DFT results

r2SCAN-D4//ωB97X-D3(BJ) gives the gas-phase oxidative addition of H2 to RuCl2(CO)2 to form RuH2Cl2(CO)2 (remark: the same calculation in ωB97M-V missed its lab check on transition metals' reaction enthalpies; a species has a lower, rearranged form) a reaction enthalpy ΔH$_{r}$ (298 K) of 10.5 kJ mol⁻¹.
ωB97M(2)//PBE0-D3(BJ) gives the gas-phase reaction Pb(OEt)2 → PbH(OEt) + MeCHO (remark: not checked against measurements) a ΔrH(298 K) of 129.1 kJ mol⁻¹.